DFT results

KB3S5 (P1) was studied in BEEF-vdW, where its CBM effective mass equals 1.20 m₀. Ca3ZnO4 (Pm) was studied in r²SCAN+D3(BJ)-ATM, where its CBM effective mass equals 0.39 m₀. Within r²SCAN+D4, SrCaNCl (R-3m) is found to have a CBM effective mass of 0.56 m₀. Sr2ZnSeO6 (Fm-3m) was studied in mBJ, where its CBM effective mass equals 0.34 m₀. Sc6AlN7 (Immm) was studied in HSE12s (remark: doubtful), where its CBM effective mass equals 0.30 m₀. Within PBEsol, ordered Ga0.75Al0.25As0.25Sb0.5P0.25 (Pm) (remark: doubtful: the gap is so narrow that the bands may be inverted) is found to have a CBM effective mass of 0.05 m₀. SrCd2F6 (P-31m) was studied in SOGGA, where its CBM effective mass equals 0.55 m₀. MgLuNO (P4/mmm) was studied in LDA, where its CBM effective mass equals 0.14 m₀.